DFT results

hybrid DFT (HSE06) predicts that a (110)-oriented LaRu₂AlO₆ surface [Pmn2₁] (8.9 Å film) (remark: doubtful: the cell may not be fully relaxed) has a calculated minimum direct band gap of 0.602 eV.
hybrid DFT (HSE06) predicts that the (100) surface of Pb3SSeTe [C2/m] (13.0 Å film) has a calculated minimum direct band gap of 1.248 eV.
DFT (r2SCAN) gives a (010)-oriented BeCuGaSe₃ surface [Cm] (7.7 Å film) a calculated minimum direct band gap of 1.772 eV.
mTASK predicts that a (001)-oriented AuAlS₂ surface [C2/c] (5.8 Å film) has a calculated minimum direct band gap of 3.681 eV.
hybrid DFT (HSE06) predicts that a (110)-oriented FrInO₂ surface [I4̄2d] (11.2 Å film) has a calculated minimum direct band gap of 2.771 eV.
HISS+SOC predicts that Pb₂Sn₂HgS₅ [Cm] has a calculated minimum direct band gap of 0.984 eV.
HISS predicts that HgPtCl₆ [C2/m] has a calculated minimum direct band gap of 3.220 eV and a directionally averaged hole effective mass (harmonic mean) of 1.776 m₀.
MS2 predicts that a (010)-oriented MgCdS₂ surface [Pmmn] (13.2 Å film) has a calculated minimum direct band gap of 1.674 eV.